Q: What does LAK give for BaSrZrPbO6 [F-43m] (remark: doubtful)?
A: The hole effective mass (harmonic mean over directions) is 1.344 m₀.

Task: estimate the DFT (PBE) result for 24R-SiC (uniaxial [11-20] strain of -0.75%).
Answer: hole effective mass (harmonic mean over directions) 0.676 m₀, strain energy 0.904 meV/atom and uniaxial stress (tension positive) -3.504 GPa
In the lab, unstrained SiC (phase not stated) shows a hole mass of 1 m_e.

Task: estimate the PBE+D3(BJ) result for Mo4S3Se4Te [Cm] (-1.6% uniaxial strain along [010]).
Answer: hole effective mass (harmonic mean over directions) 1.076 m₀, strain energy 3.084 meV/atom and uniaxial stress (tension positive) -3.130 GPa

Q: What does DFT (PBE) give for SrCaTi2O6 [I-42m, no. 121] (-1.5% biaxial strain parallel to (001)) (remark: doubtful)?
A: The hole effective mass (harmonic mean over directions) is 1.232 m₀.

Q: What does DFT (r2SCAN) give for In3Al2As3P2 [R3m, no. 160]?
A: The hole effective mass (harmonic mean over directions) is 0.188 m₀.

Q: What does DFT (r2SCAN) give for Sc3YGaN5 [R3m, no. 160]?
A: The hole effective mass (harmonic mean over directions) is 0.583 m₀.

Task: estimate the DFT (PBE) result for AgLiTaNbO6 [R3, no. 146] (remark: doubtful).
Answer: hole effective mass (harmonic mean over directions) 2.131 m₀

Task: estimate the PBEsol+D3(BJ) result for MgAl2SiO6 [P-3m1].
Answer: hole effective mass (harmonic mean over directions) 1.253 m₀

Task: estimate the DFT-LDA result for ordered Na0.75Li0.25S [P-3m1, no. 164] (+2.4% biaxial strain parallel to (0001)) (remark: doubtful).
Answer: hole effective mass (harmonic mean over directions) 1.132 m₀

Task: estimate the GLLB-SC result for MgZnTe2 [P3m1].
Answer: hole effective mass (harmonic mean over directions) 0.362 m₀

Q: What does DFT-LDA give for chalcopyrite MgSiP2 [I-42d, no. 122]?
A: The hole effective mass (harmonic mean over directions) is 0.317 m₀.

Task: estimate the revPBE+D3(BJ) result for ordered Ge0.5Si0.5O2 [Cmmm, no. 65] (uniaxial [100] strain of +1.6%).
Answer: hole effective mass (harmonic mean over directions) 1.339 m₀, strain energy 3.119 meV/atom and uniaxial stress (tension positive) 7.241 GPa